Crystal & Case & Functional & Remark & Adsorbate-induced vacuum level shift relative to the adsorbate-free surface [eV] \\
\hline
amorphous Al2O3 with 7.2 OH per nm² & intact adsorbed BuPO3H2, coverage 0.45 per nm² & r2SCAN on r2SCAN+rVV10 geometries & one small patch, and a learned potential made the glass; the surface is metastable, as it has a lower form & -0.26 \\